## melt-quenched amorphous InGaZnO4 (quench rate 270 K/ps), O atom (bonded to 1 In, 1 Ga and 1 Zn; 3.19 Å from the defect) at interstitial H (charge +1; as a hydroxyl; nearest metals Zn at 2.6 Å, In at 2.6 Å, In at 2.7 Å, Ga at 3.4 Å and Ga at 3.4 Å)
r2SCAN results
remark: such values missed their lab check; a learned potential made the glass
NQCC C_Q for ¹⁷O: 4.96 MHz
quadrupolar asymmetry parameter ηQ: 0.47